Computed values

Crystal  Symmetry  System  Functional  Remark  Electron effective mass m* [m_0]
B₂NP  #115  +2.4% equibiaxial strain in (001)  PBEsol  doubtful: the gap is so narrow that the bands may be inverted  0.26
K₂CdTe₂  #72  -  PBEsol  -  0.21